DFT results

crystal  space group  system  functional  remark  result
hafnium zirconium nitride HfZrN<sub>2</sub>  #12  (010) slab, t<sub>film</sub> = 6.4 Å  PBE  doubtful: it includes the strain energy of another functional's geometry  surface energy 2.76 J/m2
beta-gallium selenide  -  isolated sheet, 1L  PBE+D3(BJ)  -  cleavage energy 0.30 J/m2
SSeSn<sub>2</sub>  #26  isolated sheet, 1L  rev-vdW-DF2  -  mean distance to the nearest neighbour 2.655 Å; height between the outermost atoms 2.889 Å; lattice constant a 4.153 Å; lattice constant b 4.346 Å
Co<sub>4</sub>NiCu intermetallic  #8  -  PBEsol  -  density of states within about 0.4 eV of the Fermi level 1.010 states/eV per atom; spin polarisation near the Fermi level -63.86 %; largest spin moment on one atom 1.704 μB
barium zirconium titanium oxide Ba<sub>3</sub>ZrTi<sub>2</sub>O<sub>9</sub>  #38  -  PBE  -  lattice constant a 12.10 Å; lattice constant b 5.899 Å; lattice constant c 5.953 Å
strontium silver copper silicide SrAgCuSi  #160  (11-20) slab, t<sub>film</sub> = 6.3 Å  LDA  -  density of states within about 0.2 eV of the Fermi level 0.473 states/eV per atom
BiSb<sub>3</sub>Te<sub>6</sub>  #8  -  PBE+D3(BJ)  -  mean spacing of the layers 6.205 Å
GeSiCSn  P3m1  (11-20) surface, 5.6 Å film  r2SCAN  -  density of states within about 0.2 eV of the Fermi level 0.230 states/eV per atom
SSeZr  #156  isolated sheet, 1L  PBE+D3(BJ)  -  electron affinity 5.14 eV
B<sub>2</sub>NP (11-20)  #160  t<sub>film</sub> = 7.2 Å  HSE06  -  calculated band gap 1.05 eV
cubic zirconium oxysulfide (001)  -  t<sub>film</sub> = 5.7 Å  PBEsol  -  electron affinity 3.21 eV
tantalum niobium nitride TaNbN<sub>2</sub>  #5  -  PET-OMat-S (machine-learned potential)  -  volume 11.0 Å³/atom